Simulation summary

PBEsol run on Ga2Al2BP5 [R3m], +1.5% (10-10) biaxial strain, out-of-plane dimension fixed finished: lowest optical phonon at the zone centre (negative if imaginary) = 65.57 cm⁻¹
PBEsol run on SnGe9 [R3m] finished: lowest optical phonon at the zone centre (negative if imaginary) = 38.22 cm⁻¹
PBEsol run on V3Mo3Al2C4 [P-3m1] finished: lowest optical phonon at the zone centre (negative if imaginary) = 69.05 cm⁻¹
LDA run on NOF [P2_12_12_1], at a pressure of 4.5 GPa (remark: doubtful: the cells may differ in a second way, such as a distortion that only some of them made, so their differences needn't come from the stated change) finished: lowest optical phonon at the zone centre (negative if imaginary) = 29.03 cm⁻¹
HSE06 run on TiPt4Al [Cmmm], (001) in-plane biaxial strain of +3% finished: lowest optical phonon at the zone centre (negative if imaginary) = 51.05 cm⁻¹
PBEsol run on W2CuPd3 [Pmm2], on the lattice of W2PtPd3 finished: lowest optical phonon at the zone centre (negative if imaginary) = 67.21 cm⁻¹
PBEsol run on T′-La2CuO4 [I4/mmm], +2% biaxial strain in the (110) plane finished: lowest optical phonon at the zone centre (negative if imaginary) = 109.6 cm⁻¹
PET-OMat-S (machine-learned potential) run on NbP2 [C2/m] finished: lowest optical phonon at the zone centre (negative if imaginary) = 152.2 cm⁻¹